## Zr2Ta5C7 (P-1)
revPBE results
electronic density of states near the Fermi level (within about 0.4 eV): 0.289 states/eV per atom

## TaNb2Co8Ni (Pmm2), Mn_Co (site 4 of 8), 12.5% Mn
DFT (PBE) results
electronic density of states near the Fermi level (within about 0.4 eV): 1.016 states/eV per atom
spin polarization P close to the Fermi level: -9.63 %
largest single-site spin moment (m_max): 1.598 μ_B

## Ge6SiC (P3m1), Bi substituting for Ge (site 5 of 6), 1 in 24
DFT (PBE) results
electronic density of states near the Fermi level (within about 0.4 eV): 0.145 states/eV per atom

## BaSrCa8 (P4/m), neutral Ca vacancy (next to 1 Ba, 9 Ca and 2 Sr), 30-atom cell
PBE+D3(BJ) results
electronic density of states near the Fermi level (within about 0.4 eV): 1.191 states/eV per atom

## NbW3S5Te3 (Cm)
PBE+D3(BJ) results
remark: doubtful
electronic density of states near the Fermi level (within about 0.4 eV): 0.251 states/eV per atom

## Fe2Pt3Ni3 (Pmm2), V_Fe⁰ (site 2 of 2), 32-atom cell
DFT (PBEsol) results
electronic density of states near the Fermi level (within about 0.4 eV): 0.900 states/eV per atom
spin polarization P close to the Fermi level: -38.57 %
net magnetic moment of the simulation cell (spin only): 34.34 μ_B
largest single-site spin moment (m_max): 3.031 μ_B

## Nb2Se3Te (P3m1), under +1% of biaxial strain in the (0001) plane
PBE+D3(BJ) results
remark: doubtful
electronic density of states near the Fermi level (within about 0.4 eV): 0.737 states/eV per atom

## NbRu2Al (P4/mmm), Ga substituting for Al, 12.5% Ga
DFT-LDA results
electronic density of states near the Fermi level (within about 0.4 eV): 0.323 states/eV per atom

## In2Ga4N3As3 (P3m1), neutral As-on-In antisite (3-fold site), 36-atom cell
WC results
electronic density of states near the Fermi level (within about 0.4 eV): 0.173 states/eV per atom

## Ti2HfCN2 (P-3m1)
WC results
electronic density of states near the Fermi level (within about 0.4 eV): 0.323 states/eV per atom

## MnB2 (P6/mmm), Cr_Mn, 1 in 8
DFT-LDA results
electronic density of states near the Fermi level (within about 0.4 eV): 0.381 states/eV per atom
spin polarization P close to the Fermi level: -15.41 %
net magnetic moment of the simulation cell (spin only): 0.429 μ_B
largest single-site spin moment (m_max): 2.002 μ_B

## Ni6CuAgAl8 (Cmmm)
DFT (PBEsol) results
electronic density of states near the Fermi level (within about 0.4 eV): 0.317 states/eV per atom
formation energy referenced to the Cmmm phases of Ni3AgAl4 and Ni3CuAl4: 6.702 meV per atom